Calculated properties

When PbSn3Se2S2 in #6 is calculated with HSE06 with spin-orbit coupling, the computed VBM–CBM gap is 0.9 eV.
We ran HSE06 on Tl2ZnS4 in #11 and found that its computed VBM–CBM gap is 1.3 eV.